Simulation summary

crystal	case	functional	remark	result
Pm-3m Fe4N(110) on Pnma YScO3(100)	-	r2SCAN+rVV10 with HSE06 band edges	this method failed a lab check: a barrier's change between two metals on one substrate	E_c − E_F at the interface 3.04 eV; E_F − E_v at the interface 3.26 eV
Bi in place of Si at the interface of MoSi2(110) on Si(111)	1.95×10¹⁴ per cm²	DFT-r2SCAN	a lone dopant may differ; an idealized interface; this method failed its lab check	Φ_Bn 0.19 eV; hole barrier height 0.59 eV
PtSi/ZnSe(110) contact	-	r2SCAN with HSE06 band edges	this method failed a lab check: a barrier's change between two contacts on one III–V crystal; this method failed a lab check: a barrier's change between two nitrides or other such compounds on Si or Ge	E_c − E_F at the interface 1.18 eV; E_F − E_v at the interface 1.11 eV
P-6m2 MoP(10-10) on Pnma SrSnO3(001)	-	r2SCAN+rVV10 with HSE06 band edges	this method failed a lab check: a barrier's change between two metals on one substrate	E_c − E_F at the interface -0.16 eV; E_F − E_v at the interface 3.74 eV
TiIr3/diamond(001) contact	-	r2SCAN with HSE06 band edges	this method failed its lab check	E_c − E_F at the interface 4.47 eV; E_F − E_v at the interface 0.82 eV
Pr2O2S(01-11) (P-3m1) contacted by Ni3S2(10-11) (R32)	-	r2SCAN+rVV10 with HSE06 band edges	this method failed a lab check: a barrier's change between two metals on one substrate; 4f levels left out	E_c − E_F at the interface 1.48 eV; E_F − E_v at the interface 2.39 eV
PdSn3/β-Ga2O3(001) contact	-	r2SCAN with HSE06 band edges	this method failed its lab check	E_c − E_F at the interface 1.21 eV; E_F − E_v at the interface 2.97 eV
HfS2(0001) (P-3m1) contacted by LaGa2(0001) (P6/mmm)	-	r2SCAN+rVV10 with HSE06 band edges	this method failed a lab check: a barrier's change between two metals on one substrate	E_c − E_F at the interface 0.23 eV; E_F − E_v at the interface 1.61 eV
SnO(001) (P4/nmm) contacted by ZrB12(100) (Fm-3m)	-	r2SCAN+rVV10 with HSE06 band edges	this method failed a lab check: a barrier's change between two metals on one substrate	E_c − E_F at the interface -0.11 eV; E_F − E_v at the interface 0.35 eV
WP2 on AlN(0001)	-	r2SCAN with HSE06 band edges	this method failed its lab check	E_c − E_F at the interface 2.73 eV; E_F − E_v at the interface 2.87 eV
NdS2(100) (P21/c) contacted by Ta2Si(101) (I4/mcm)	-	r2SCAN+rVV10 with HSE06 band edges	this method failed a lab check: a barrier's change between two metals on one substrate; 4f levels left out	E_c − E_F at the interface -0.35 eV; E_F − E_v at the interface 1.37 eV
AlSb(110) (F-43m) contacted by Ti5Si4(100) (P41212)	-	r2SCAN+rVV10 with HSE06 band edges	this method failed a lab check: a barrier's change between two metals on one substrate	E_c − E_F at the interface 1.19 eV; E_F − E_v at the interface 0.36 eV
Cu2Sb on 4H-SiC(0001)	-	r2SCAN with HSE06 band edges	this method failed its lab check	E_c − E_F at the interface 1.36 eV; E_F − E_v at the interface 1.78 eV
Sn_Ge at the Al(001)/Ge(001) interface	1.55 × 10¹⁴ atoms per square centimeter	DFT-HSE06	an idealized interface; the same calculation in r2SCAN failed its lab check	Φ_Bn 0.40 eV; hole barrier height 0.35 eV
Al(001) on top of LaScO3(100) (orthorhombic perovskite type)	-	r2SCAN+rVV10 with HSE06 band edges	-	E_c − E_F at the interface 1.98 eV
Mo2N/c-BN(001) contact	-	r2SCAN with HSE06 band edges	this method failed its lab check	E_c − E_F at the interface 3.94 eV; E_F − E_v at the interface 1.85 eV
As2Te3(201) (C2/m) contacted by LiPb(10-11) (R-3m)	-	r2SCAN+rVV10 with HSE06 band edges	this method failed a lab check: a barrier's change between two metals on one substrate	E_c − E_F at the interface -0.09 eV; E_F − E_v at the interface 0.76 eV
La3In/diamond(001) contact	-	r2SCAN with HSE06 band edges	this method failed its lab check	E_c − E_F at the interface 4.42 eV; E_F − E_v at the interface 0.87 eV
Pnma PtSi(100) on F-43m ZnTe(110)	-	r2SCAN+rVV10 with HSE06 band edges	this method failed a lab check: a barrier's change between two metals on one substrate	E_c − E_F at the interface 1.34 eV; E_F − E_v at the interface 0.70 eV
TiO2(100) (P42/mnm) contacted by Ni2Si(001) (Pnma)	-	r2SCAN+rVV10 with HSE06 band edges	this method failed a lab check: a barrier's change between two metals on one substrate	E_c − E_F at the interface 0.47 eV; E_F − E_v at the interface 2.90 eV
NbRh3/3C-SiC(001) contact	-	r2SCAN with HSE06 band edges	this method failed its lab check	E_c − E_F at the interface 0.73 eV; E_F − E_v at the interface 1.49 eV
Re3B on 4H-SiC(000-1)	-	r2SCAN with HSE06 band edges	this method failed its lab check	E_c − E_F at the interface 1.45 eV; E_F − E_v at the interface 1.68 eV
P4/nmm Ta2Se(001) on P212121 BaGeO3(001)	-	r2SCAN+rVV10 with HSE06 band edges	this method failed a lab check: a barrier's change between two metals on one substrate	E_c − E_F at the interface 2.34 eV; E_F − E_v at the interface 3.16 eV
YN(100) (Fm-3m) contacted by Ir2P(100) (Fm-3m)	-	r2SCAN+rVV10 with HSE06 band edges	this method failed a lab check: a barrier's change between two metals on one substrate	E_c − E_F at the interface 0.09 eV; E_F − E_v at the interface 0.97 eV
P63/mcm Ti5Si3(10-11) on P21/m ZrSe3(001)	-	r2SCAN+rVV10 with HSE06 band edges	this method failed a lab check: a barrier's change between two metals on one substrate	E_c − E_F at the interface -0.02 eV; E_F − E_v at the interface 0.97 eV
CoSi on ZnTe(110)	-	r2SCAN with HSE06 band edges	this method failed a lab check: a barrier's change between two contacts on one III–V crystal; this method failed a lab check: a barrier's change between two nitrides or other such compounds on Si or Ge	E_c − E_F at the interface 1.05 eV; E_F − E_v at the interface 0.90 eV
ScPt/SiGe(110) contact	-	r2SCAN with HSE06 band edges	this method failed its lab check	E_c − E_F at the interface 0.66 eV; E_F − E_v at the interface 0.38 eV
TaSn2/AlN(0001) contact	-	r2SCAN with HSE06 band edges	this method failed its lab check	E_c − E_F at the interface 1.90 eV; E_F − E_v at the interface 3.71 eV
BaCu2S2(100) (Pnma) contacted by LuS(100) (Fm-3m)	-	r2SCAN+rVV10 with HSE06 band edges	this method failed a lab check: a barrier's change between two metals on one substrate	E_c − E_F at the interface 0.47 eV; E_F − E_v at the interface 1.56 eV
AgCuS(001) (Cmcm) contacted by Ti(0001) (P63/mmc)	-	r2SCAN+rVV10 with HSE06 band edges	this method failed a lab check: a barrier's change between two metals on one substrate	E_c − E_F at the interface 0.81 eV; E_F − E_v at the interface 0.31 eV
I4/mmm Pt2Si(100) on P4/nmm SnO(001)	-	r2SCAN+rVV10 with HSE06 band edges	this method failed a lab check: a barrier's change between two metals on one substrate	E_c − E_F at the interface -0.38 eV; E_F − E_v at the interface 0.62 eV
TiZn3 on ZnO(0001)	-	r2SCAN with HSE06 band edges	this method failed its lab check	E_c − E_F at the interface -1.08 eV; E_F − E_v at the interface 3.58 eV